Simulation summary

Calculations on VO2F [P1, no. 1] with r2SCAN yield a static dielectric constant of 19.8.

Calculations on wolframite-type GaTaO4 [P2/c, no. 13] (temperature: 300, grain: 20) with Boltzmann equation in r2SCAN yield a mean lattice thermal conductivity at 300 K by the Boltzmann equation in r2SCAN of 9.62 W/(m K) and a lattice thermal conductivity in r2SCAN at 300 K in grains of 20 nm of 4.2 W/(m K).

With r2SCAN+rVV10, we obtain for Cs2SrSnBr6 (cesium strontium tin bromide) [I4/m, no. 87] a highest vibration at Γ, without the longitudinal shift of 159 cm⁻¹, a frequency of the strongest Raman line of 68 cm⁻¹, a scattering efficiency of the strongest Raman line above 50 cm⁻¹ of 212.0 10⁻⁹ per cm and steradian, a scattering efficiency of all the Raman lines above 50 cm⁻¹, longitudinal ones aside of 378.6 10⁻⁹ per cm and steradian and a share of the strongest Raman line in the area of all above 50 cm⁻¹, longitudinal ones aside of 56 %.

With TASK, we obtain for BeVO2(PO4) [P1] a calculated excess of the least direct gap over the band gap in TASK of 0.09 eV.